| formula | symmetry | case | functional | calculated energy band gap [eV] |
|---|---|---|---|---|
| VAu4 | C2/m | +2% biaxial strain in the (100) plane | r2SCAN | 0.0 |